Simulation summary

[harmonic transition-state theory on r2SCAN+rVV10//rev-vdW-DF2] TaCl5(a) + Al(a) → TaCl4(a) + AlCl(a) on Al3Ta(110) (Al-terminated) (remark: the same calculation in rev-vdW-DF2 missed its lab check on barriers; the program warned about an electronic state; a lower path, on which other bonds change too, may exist): log10 k_b (s⁻¹ per site, unit coverages) at 300 °C = -2.8
[HSEsol] low quartz (O2Si), substitutional yttrium impurity at the silicon site, in its lowest form at each charge (remark: not checked against measurements): V_rel (q = -1, E_F = VBM) = 32.5 Å^3, relaxation volume (charge state -1, electron reservoir at the CBM) = 15.8 Å^3, gradient of formation energy against tensile biaxial strain, (001) plane, charge -1, p-type limit (E_F at VBM) = -127 meV/%, minimum ∂E_form/∂ε over orientations, uniaxial tension along [100] with lateral relaxation, charge state -1, Fermi level at E_v = -95 meV/%, max ∂E_form/∂ε for [100] uniaxial stress, tension positive, maximum taken over orientations, charge state q = -1, ε_F = VBM = 21 meV/%
[r2SCAN+rVV10] bare Ru(0001) surface, reaction Ru(C6H6)(chd) → C12H13Ru* + H* (by C-H scission; Ru(C6H6)(chd) = (benzene)(1,3-cyclohexadiene)ruthenium), 1.01 nm² cell (remark: this method missed its lab check on barriers; crowded by its periodic images): apparent barrier (transition state vs. separated reactants) = -3.12 eV
[r2SCAN+rVV10] cubic zinc-blende GaN with 33.3% of the cations substituted by Gd, stress-free, one quasi-random Ga32Gd16N48 cell (remark: not checked against measurements): energy difference from the wurtzite phase, E − E_wurtzite = 63.8 meV per formula unit
[r2SCAN on r2SCAN+rVV10 geometries] amorphous Al2O3 with 7.2 OH per nm², surface O atom (bonded to H and Al, and to Ti of the adsorbate; 0.3 Å below the adsorbate-free surface's top heavy atom) beside intact adsorbed TiCl4, coverage 0.90 per nm² (remark: one small patch, and a learned potential made the glass; the surface is metastable, as it has a lower form): Bader effective charge of oxygen in the ground state = -1.41 e, O Bader charge (core-hole state, incl. hole charge) = -0.88 e
[HISS] interstitial H in non-crystalline In-Ga oxide of metal ratio In:Ga = 2:1, 180-atom sample no. 6, Fermi level at the conduction band minimum, against ½H2 (remark: a learned potential made the glass; the activation energy is too high, to judge by measurements): formation plus migration energy for long-range diffusion, from the lowest-energy site, charge state +1 = 0.52 eV
[DFT-r2SCAN] InGaZnO4 in a low-density amorphous state at 4.75 g/cm³, Ga atom (bonded to 4 O; 3.74 Å from the defect) at an O vacancy holding two H (charge +2; as one H on metal and a hydroxyl; the missing O was bonded to 1 In, 1 Ga and 1 Zn; nearest metals Ga at 1.8 Å, In at 2.1 Å, Zn at 2.6 Å, Ga at 3.1 Å and Zn at 3.8 Å) (remark: not checked against measurements; a learned potential made the glass; without the cell's charged background, about 0.2 eV higher per unit of positive charge; with the core hole its sign may differ): Ga 1s XPS binding energy shift (initial-state approximation) referenced to the mean of all Ga sites in the defect-free film = -0.71 eV, initial-state contribution to the Ga 1s binding energy shift, referenced to the same atom with no defect present = -0.01 eV
[LAK with a full core hole on r2SCAN geometries] a-In–Ga–Zn–O with cation ratio In:Ga:Zn = 1:3:2, O atom (neighbours Ga at 1.84 Å (which has 4 O), Ga at 1.88 Å (5 O), In at 2.15 Å (6 O)), defect-free, quenched sample 3, 1 eV broadening, energy scale calibrated to ZnO's measured peak (remark: such values missed their lab check; a learned potential made the glass): leading-edge position of the O K-edge XAS at σ_abs = 0.25 Mb = 532.32 eV, center of mass of the O K-edge XAS spectrum between 528 and 548 eV = 538.76 eV, E_peak (O K-edge XAS, peak 1 of 2) = 533.8 eV, O K-edge absorption peak energy (2nd of 2 peaks) = 538.0 eV
[r2SCAN+rVV10] polar o-HfO2 with 6.25% of the cations replaced by Nd and 1.56% of the O sites left vacant as compensation, stress-free, one quasi-random Hf30Nd2O63 cell (remark: not checked against measurements): a-axis length = 5.258 Å, unit-cell parameter b = 5.041 Å, cell parameter c = 5.082 Å
[r2SCAN-D4//ωB97X-D3(BJ)] gaseous Hf(MeCp)2Me(OMe), name: methoxo(methyl)bis(methylcyclopentadienyl)hafnium (remark: not checked against measurements): IE_v = 7.48 eV, ionization energy (adiabatic) = 7.32 eV
[DFT-r2SCAN] Si, interstitial yttrium atom, in its lowest form at each charge: lowest principal value of the elastic dipole tensor for q = +2, E_F = E_VBM (positive = expansive) = 15.2 eV, intermediate principal value of the force dipole tensor (elastic dipole, positive for dilation of the crystal) in the +2 charge state, E_F at the valence band top = 16.1 eV, largest elastic dipole eigenvalue at charge +2, Fermi energy at the valence-band maximum (positive if the lattice expands) = 16.1 eV
[r2SCAN-D4//ωB97X-D3(BJ)] gas-phase dissociative ionization e⁻ + NiCl2(NCMe) → NiCl2 + MeCN⁺ + 2 e⁻, NCMe: acetonitrile (remark: not checked against measurements): thermochemical onset at 0 K = 12.62 eV
[PBEsol ΔSCF on r2SCAN+rVV10 geometries] amorphous Si3N4 surface with 4.3 NH2 and 4.3 NH groups per nm², C atom (bonded to H, O and 2 C) of intact adsorbed AlMe2(OiPr), coverage 0.86 per nm² (remark: not checked against measurements; one small patch, and a learned potential made the glass; the surface is metastable, as it has a lower form): C 1s binding energy shift relative to C bonded to H, O and 2 C in gas-phase AlMe2(OiPr) = -1.74 eV
[RPBE//r2SCAN+rVV10] clean InN(10-10), reaction GaCH3(g) → GaCH3* (adsorption of a growth species), 1.61 nm² cell (remark: not checked against measurements): energy change on adsorption ΔE = -2.15 eV
[ωB97M-V without VV10//ωB97X-D3(BJ)] gaseous Pt(CO)2(PH3), name: dicarbonyl(phosphine)platinum: electric dipole moment = 3.16 D
[DFT-r2SCAN] a-In–Ga–Zn–O with cation ratio In:Ga:Zn = 1:2:1, O atom (neighbours Ga at 1.82 Å (which has 4 O), Ga at 1.89 Å (5 O), In at 2.09 Å (5 O); 2.66 Å from the defect) at an O vacancy (charge 0; the missing O was bonded to 1 In, 2 Ga and 1 Zn; nearest metals Ga at 1.6 Å, In at 1.7 Å, Ga at 2.5 Å, Zn at 2.6 Å and In at 3.8 Å) (remark: such values missed their lab check; a learned potential made the glass): C_Q (e²qQ/h) of ¹⁷O = 5.89 MHz, EFG asymmetry parameter η = 0.34
[DFT-HSE06] HfSiO4 on (001)-oriented Si, O atom (bonded to 1 Si at 1.63 Å and 2 Hf at 2.05 to 2.19 Å; 5.9 Å into the amorphous HfSiO4 from the interface) in a stack (remark: one small model of the interface): q_IAO(O) in the ground state = -0.84 e
[DFT (LDA)] polar orthorhombic (Pca21) ZrO2 with Al on 6.25% of the cation sites and W on 3.12% of the cation sites, stress-free, one quasi-random Zr29Al2WO64 cell (remark: not checked against measurements): theoretical bandgap (counting any defect levels) = 2.62 eV
[DFT-PBEsol] wurtzite-type AlN with magnesium substituted on 25% and vanadium on 12.5% of the cation sites, stress-free, one quasi-random Al30Mg12V6N48 cell, single domain (remark: not checked against measurements; the gap is narrow, which makes responses unsure): stiffness coefficient C11 = 294 GPa, stiffness coefficient C12 = 125 GPa, stiffness coefficient C13 = 111 GPa, stiffness coefficient C33 = 225 GPa, stiffness coefficient C44 = 85 GPa
[RPBE//rev-vdW-DF2] reaction MoH2(EtCp)2(g) + 28/3 O3(g) → Mo(s) + 14 CO2(g) + 10 H2(g) (remark: this method missed its lab check, putting depositions too far uphill): reaction energy (electronic) = -67.79 eV, free energy of reaction, ΔG_r, at 200 °C and a partial pressure of 1 bar for each gas = -77.30 eV, free energy of reaction, ΔG_r, at 300 °C and a partial pressure of 1 bar for each gas = -79.01 eV, free energy of reaction, ΔG_r, at 400 °C and a partial pressure of 1 bar for each gas = -80.74 eV
[HSE06 on r2SCAN+rVV10 geometries] perovskite KNbO3, (001) film at +3% biaxial strain, space group Amm2 (remark: not checked against measurements): theoretical bandgap = 3.71 eV
[RPBE] Ru/WC(0001) (W-terminated, clean), single adatom (remark: the same calculation in r2SCAN+rVV10 missed its lab check on metal adatoms): adatom binding energy relative to the free atom (negative = bound) = -5.541 eV
[ωB97M-V/SMD//B3LYP-D4] cleavage of the Ga–O bond by HCl in water for the GaF2(H2O)-OGa(OH)2(H2O) cluster model of Ga2O3, 3 further explicit waters, etchant at 1 mol/L, its parts already together, a path on which the metal first binds the new group (remark: this method missed its lab check; includes the metal's uptake of water; the metal may hold too few waters; forms with a further bridge, which can be much lower, were left out): electronic energy of the reactant complex relative to the isolated reactants = -111.0 kJ mol⁻¹, electronic energy of TS1 (Ga–Cl bond formation) relative to the isolated reactants = -77.0 kJ mol⁻¹, electronic energy ΔE of the intact-bond intermediate with a new non-aqua ligand on the metal, measured from the isolated reactants = -114.7 kJ mol⁻¹, TS2 electronic energy (Ga-O bond breaks, vs. free reactants) = -97.7 kJ mol⁻¹, electronic energy of the exit-channel complex relative to the separated-reactant asymptote = -109.4 kJ mol⁻¹
[DFT-r2SCAN] baddeleyite-type HfO2, interstitial carbon atom, charge +4, C1 symmetry, local vibrational mode: the 2nd highest of 4 (remark: the structure may be metastable in r2SCAN): kinetic energy distribution (KED) fraction for the C atom in the defect = 0.78, mode kinetic energy fraction on O at 1.39 Å from the defect C atom (higher value of 2 such neighbors) = 0.11, proportion of the vibrational mode's kinetic energy carried by an O neighbour 1.39 Å away from the C of the defect (lesser share of 2 such neighbours) = 0.03, fractional contribution to the kinetic energy of the mode from one oxygen atom located 1.40 Å from the defect carbon = 0.02
[RPBE//rev-vdW-DF2] HCO adsorbed on Al/Rh-terminated RhAl(110) (remark: the same calculation in rev-vdW-DF2 missed its lab check): formation energy (gas-phase references: CH4, H2O, H2) = 1.94 eV
[rev-vdW-DF2] bond scission in adsorbed CO2 yielding CO* + O* on the Ni/Si termination of NiSi(010) (Miller indices for b < a < c): length of the breaking C-O bond in the transition state = 1.83 Å, magnitude of the imaginary frequency at the transition state in the rigid-slab approximation = 241 1/cm, net QTAIM charge on the adsorbate in the transition state = -1.36 e, zero-point energy correction to the forward activation energy = -0.05 eV
[r2SCAN+rVV10] (0001) LaF3, reaction La(CH3COO)2* + F* → La vacancy + LaF(CH3COO)2(g) at a top La atom (originally bonded to 9 F), 1.33 nm² cell (remark: not checked against measurements): energy required for desorption of the etch product = 6.25 eV
[HSE06 ΔSCF on r2SCAN geometries] a-In–Ga–Zn–O with cation ratio In:Ga:Zn = 1:3:6, O atom (of a hydroxyl; neighbours Ga at 1.91 Å (which has 5 O), In at 2.23 Å (6 O), Zn at 2.24 Å (6 O); H at 0.994 Å; 0.99 Å from the defect) at interstitial H (charge +1; as a hydroxyl; nearest metals Ga at 2.3 Å, Zn at 2.5 Å, In at 2.6 Å, In at 2.9 Å and Ga at 2.9 Å) (remark: a learned potential made the glass; without the cell's charged background, about 0.2 eV higher per unit of positive charge): O 1s XPS binding energy shift vs. the mean over O atoms in the defect-free film = 1.11 eV
[ωB97M-V/C-PCM//B3LYP-D4 with no outer waters] the aqueous equilibrium [Ge(OH)4] + C3H4O4 ⇌ [Ge(C3H3O4)(OH)3] + H2O, ligand, in any protonation state: malonate (remark: not checked against measurements, and ωB97M-V/SMD's mean absolute error on binding constants is 8.1 log units): log K value for the reaction at 25 °C = -2.1
[a mean-field microkinetic model on optB88-vdW//rev-vdW-DF2 (worse than guessing on published processes)] thermal ALD of Ir on Ir(111) from Ir(EtCp)(CO)2, then CH3CH2OH, doses: 10 Pa for 2 s then 100 Pa for 10 s, with 5 s purges (remark: this model missed its lab check; the precursor already loosens a ligand as it lands; the model has no sink for the precursor's carbon, so any that stays limits growth; unlimited, CVD-like growth from an endless supply of gas, with solid C favoured): net number of Ir atoms deposited per unit area per cycle at 200 °C = 0.77 atoms/nm², net number of Ir atoms deposited per unit area per cycle at 300 °C = 43 atoms/nm², net number of Ir atoms deposited per unit area per cycle at 400 °C = 31 atoms/nm²
[CCSD(T)//ωB97X-D3(BJ)] the gas-phase dissociative ionization e⁻ + MnBr(CO)2 → Mn(CO)2⁺ + Br + 2 e⁻ (remark: not checked against measurements): thermochemical onset at 0 K = 10.24 eV
[harmonic transition-state theory on rev-vdW-DF2] *RhCl3 → *RhCl2 + *Cl over Rh(211) (remark: this method missed its lab check on barriers; it probably has a faster way to split): log₁₀ of the forward rate constant k_f (s⁻¹) at 200 °C = 12.0, log₁₀ of the forward rate constant k_f (s⁻¹) at 300 °C = 12.1, log₁₀ of the forward rate constant k_f (s⁻¹) at 400 °C = 12.1, log10 k_b (s⁻¹ per site, unit coverages) at 300 °C = 8.1, log10 of the reaction probability per incident gas molecule at 300 °C = 0.0